Calculated properties

hexagonal MgAu2Ga (space group #194), single-crystalline, (10-10) top surface, in-plane current with I ⟂ [-12-10], specularity parameter p = 0 at all surfaces by r²SCAN + a Boltzmann size-effect model (remark: not checked against measurements; its bulk resistivity comes from a calculation that missed its lab check) => resistivity of a 5 nm wide square wire at 295 K 61.2 μΩ cm, resistivity of a 10 nm wide square wire at 295 K 42.8 μΩ cm, resistivity of a 20 nm wide square wire at 295 K 31.9 μΩ cm
InGaZnO4 with an amorphous structure, O atom (bonded to 1 In, 1 Ga and 2 Zn; 3.92 Å from the defect) at an O vacancy holding one H (charge -1; as H on metal; the missing O was bonded to 1 In, 1 Ga and 2 Zn; nearest metals Ga at 1.7 Å, Zn at 2.0 Å, Zn at 2.4 Å, In at 3.1 Å and Ga at 3.2 Å) by r2SCAN (remark: not checked against measurements; a learned potential made the glass; it may ionize in a larger cell; metals trap two of the electrons, and in HSE06 such forms are almost never as stable as charge +1; without the cell's charged background, about 0.2 eV higher per unit of positive charge; with the core hole its sign may differ) => O 1s binding energy shift without final-state effects, relative to the O average in the defect-free film -0.37 eV, initial-state ΔBE(O 1s) vs. the same atom without the defect -0.18 eV
the aqueous cleavage of the Si-O bond of SiF3-OGe(OH)3 (a cluster model of SiGe's oxide) by F⁻, 3 further explicit waters, etchant at 1 mol/L, associative path by ωB97M-V/SMD//B3LYP-D4 (remark: this method missed its lab check) => ΔG‡ at 25 °C (maximum rise in G from the reactants or any prior minimum) 40.4 kJ mol⁻¹, log10 of the reaction rate per bond in 1/s from the Eyring equation at 25 °C with 1 M etchant 5.7
AlH2Cl adsorbed on Al/Ni-terminated NiAl(110) by r²SCAN+rVV10//rev-vdW-DF2 (remark: the same calculation in rev-vdW-DF2 missed its lab check) => adsorption energy, with more negative values meaning stronger binding -2.38 eV, formation energy referenced to solid Al and gas-phase HCl and H2 -2.48 eV
BMe3 adsorbed on Si(100)-(2×1), with one Cl on each dimer atom, not dissociated, surface concentration 0.85E14 cm-2 by r²SCAN+rVV10 (remark: not checked against measurements) => E_ad (negative values indicate attraction to the surface) -0.28 eV
beta-trisilicon tetranitride (space group #176), Si on the N site next to a N vacancy, N sites: CN = 3 to Si, d_avg = 1.73 Å, and CN = 3 to Si, d_avg = 1.74 Å, M = 1 μB (q = +3), 0 μB (q = +2) by r2SCAN (remark: the pair isn't bound at some charges; one charge would lose its carrier to a band; from an extrapolated curve; such values missed their lab check) => reorganisation energy λ for q = +3, starting at the q = +2 equilibrium geometry 0.56 eV, dimensionless Huang–Rhys coupling constant S for the defect relaxing in charge state +3 from its charge +2 geometry 8.9
Rh monomer at an A step, the kind with square microfacets, on Rh(111) by PBEsol (remark: the same calculation in r2SCAN+rVV10 missed its lab check on metal adatoms) => ΔE_ads at the bottom of the step, from the free atom (negative for exothermic adsorption) -6.285 eV
gaseous GePhCl3, name: trichloro(phenyl)germane by B2GP-PLYP-D3(BJ)//ωB97X-D3(BJ) (remark: not checked against measurements) => ionization energy without geometry relaxation 9.79 eV, IP_ad 9.49 eV, adiabatic electron affinity EA_ad 1.27 eV, negative-ion vertical detachment energy 3.06 eV
vacuum-separated ZrO2 (111) slab containing 5 cation planes and constructed from the nonpolar orthorhombic structure (space group Pbcn), Miller indices referred to a 5.0 × 5.6 × 5.2 Å cell, 1 HF adsorbed per 48 Å² surface cell on each side by one-shot HSE06 on r²SCAN+rVV10 orbitals and geometries (remark: this method missed its lab check; the Pbcn crystal isn't quite a minimum; it may have no barrier to the lower form; sensitive to the arrangement of H; only metastable; the k-mesh can miss a band edge) => ionisation energy I from bulk E_v (mean of top and bottom faces) 8.68 eV
alpha-Al2O3 (space group R-3c), vacancy of O next to a vacancy of O, in its lowest form at each charge by DD-r²SCAN (remark: not checked against measurements) => (0/+) CTL above the VBM 5.51 eV, pressure coefficient of ε(+1/0) − E_V -12 meV/GPa, pressure dependence of the (+1/0) level depth below E_C, d(E_C − E_T)/dP 62 meV/GPa
the reaction RuCl2(CO)3(g) + 3 [Al(CH3)2Cl]2(g) → RuAl2(s) + 4 Al(CH3)Cl2(g) + 3 CO(g) + 8 CH3(g) by optB88-vdW//rev-vdW-DF2 (remark: this method missed its lab check, putting depositions too far uphill) => ΔE_elec of reaction 16.77 eV, reaction Gibbs energy at 200 °C with all gaseous species at partial pressures of 1 bar 8.02 eV, reaction Gibbs energy at 300 °C with all gaseous species at partial pressures of 1 bar 6.43 eV, reaction Gibbs energy at 400 °C with all gaseous species at partial pressures of 1 bar 4.85 eV
gaseous MoF2(OH)⁻, triplet, anion of: difluoro(hydroxo)molybdenum by r²SCAN-D4//ωB97X-D3(BJ) (remark: the singlet is spin-contaminated, so the true gap is probably about twice this; a ground state's spin is unsure) => E(singlet) − E(triplet) 0.36 eV